{"compound": "Li4Y3AsS8", "space_group": "R-3m, No. 166", "method": "r2SCAN meta-GGA", "m* of holes parallel to the (001) plane [m_0]": 0.58, "c-axis hole mass m_h,c [m_0]": 1.1}
{"compound": "Pb8MnSi6O21", "space_group": "R-3c, No. 167", "method": "r2SCAN+U", "m* of holes parallel to the (001) plane [m_0]": 15, "c-axis hole mass m_h,c [m_0]": 11}
{"compound": "BaFe(SeO4)2", "space_group": "P-1, No. 2", "method": "r2SCAN+U", "effective mass of holes in a direction inclined at 3° to [110] [m_0]": 6.7}
{"compound": "MgCr2Ge4O12", "space_group": "C2, No. 5", "method": "r2SCAN+U", "effective hole mass parallel to b [m_0]": 6.2, "effective hole mass along a direction tilted 5° from the c axis [m_0]": 7.9, "hole effective mass m_h* at 5° from the (100) normal [m_0]": 27}
{"compound": "ilmenite-type MnTiO3", "method": "r2SCAN+U", "m* of holes parallel to the (001) plane [m_0]": 9.2, "c-axis hole mass m_h,c [m_0]": 3.9}
{"compound": "La2PrNdO4Se3", "space_group": "Amm2, No. 38", "method": "r2SCAN meta-GGA", "hole effective mass along [100] [m_0]": 0.21, "effective hole mass parallel to b [m_0]": 1.7, "c-axis hole mass m_h,c [m_0]": 9.3}
{"compound": "NaGaTeO5", "space_group": "C2/c, No. 15", "method": "r2SCAN meta-GGA", "effective mass of holes in a direction inclined at 9° to [101] [m_0]": 1.6, "effective hole mass parallel to b [m_0]": 3.0, "effective mass of holes in a direction inclined at 3° to [10−1] [m_0]": 3.6}
{"compound": "Be(H2PO2)2", "space_group": "P4_12_12, No. 92", "method": "r2SCAN+rVV10", "m* of holes parallel to the (001) plane [m_0]": 10, "c-axis hole mass m_h,c [m_0]": 1.6}
{"compound": "cesium thallium indium iodide Cs2TlInI4", "space_group": "P2/m, No. 10", "method": "r2SCAN+rVV10", "m_h* (5° from a) [m_0]": 1.9, "effective hole mass parallel to b [m_0]": 2.4, "effective hole mass along a direction tilted 5° from the normal to the a–b plane [m_0]": 3.8}
{"compound": "TlIrH2Cl8", "space_group": "P-1", "method": "r2SCAN+rVV10", "effective hole mass at 5 degrees from the direction perpendicular to the a–c plane [m_0]": 1.9, "m_h* (5° from a) [m_0]": 3.3}
{"compound": "SO2Cl2", "space_group": "Fdd2", "method": "r2SCAN+rVV10", "hole effective mass along [100] [m_0]": 7.3, "c-axis hole mass m_h,c [m_0]": 9.2, "effective hole mass parallel to b [m_0]": 15}
{"compound": "potassium thallium indium chloride K2TlInCl6", "space_group": "R3, No. 146", "method": "r2SCAN+rVV10", "m* of holes parallel to the (001) plane [m_0]": 2.0, "c-axis hole mass m_h,c [m_0]": 1.6}
{"compound": "C13H12O5", "space_group": "P2_1, No. 4", "method": "r2SCAN+rVV10", "effective hole mass parallel to b [m_0]": 9.4, "effective hole mass along a direction tilted 7° from the c axis [m_0]": 36}
{"compound": "cesium uranium oxide Cs2U2O7", "space_group": "C2/m, No. 12", "method": "r2SCAN meta-GGA", "effective hole mass parallel to b [m_0]": 2.9, "m_h* (4° from a) [m_0]": 3.5, "effective hole mass along a direction tilted 4° from the normal to the a–b plane [m_0]": 5.8}
{"compound": "Y(SeO3)Cl", "space_group": "Pnma", "method": "r2SCAN meta-GGA", "hole effective mass along [100] [m_0]": 2.8, "c-axis hole mass m_h,c [m_0]": 4.4, "effective hole mass parallel to b [m_0]": 8.5}
{"compound": "cesium phosphide Cs3P7", "space_group": "P4_1, No. 76", "method": "r2SCAN+rVV10", "m* of holes parallel to the (001) plane [m_0]": 11, "c-axis hole mass m_h,c [m_0]": 13}
{"compound": "Y2MnO2Se2", "space_group": "C2/m, No. 12", "method": "r2SCAN meta-GGA", "c-axis hole mass m_h,c [m_0]": 0.96, "effective hole mass parallel to b [m_0]": 1.2, "m_h* (⊥ bc plane) [m_0]": 9.9}
{"compound": "Ba2GeAsN", "space_group": "P2_1/m, No. 11", "method": "r2SCAN+rVV10", "effective hole mass parallel to b [m_0]": 0.54, "out-of-plane hole effective mass (⊥ ab) [m_0]": 1.3, "hole effective mass along [100] [m_0]": 2.5}
{"compound": "Yb2SI2", "space_group": "R-3m, No. 166", "method": "r2SCAN+rVV10", "m* of holes parallel to the (001) plane [m_0]": 9.8}
{"compound": "silver scandium telluride AgScTe2", "space_group": "R3m, No. 160", "method": "r2SCAN+rVV10", "m* of holes parallel to the (001) plane [m_0]": 0.26, "c-axis hole mass m_h,c [m_0]": 0.74}
{"compound": "Mn3NpO6F2", "space_group": "C2/m, No. 12", "method": "r2SCAN+U", "effective hole mass parallel to b [m_0]": 1.7, "effective hole mass along a direction tilted 7° from the c axis [m_0]": 2.7, "hole effective mass m_h* at 7° from the (100) normal [m_0]": 12}
{"compound": "Cu7P12S9Cl7", "space_group": "P6_3mc, No. 186", "method": "r2SCAN meta-GGA", "m* of holes parallel to the (001) plane [m_0]": 4.2, "c-axis hole mass m_h,c [m_0]": 2.3}
{"compound": "C16H12O5Zn", "space_group": "P2/c, No. 13", "method": "r2SCAN+rVV10", "c-axis hole mass m_h,c [m_0]": 1.8, "effective hole mass parallel to b [m_0]": 7.8, "m_h* (⊥ bc plane) [m_0]": 39}
{"compound": "sodium cobalt zirconium selenide NaCoZrSe3", "space_group": "P2_1/m, No. 11", "method": "r2SCAN meta-GGA", "effective hole mass parallel to b [m_0]": 1.6, "m_h* along [101] [m_0]": 2.1, "effective mass of holes in a direction inclined at 9° to [10−1] [m_0]": 17}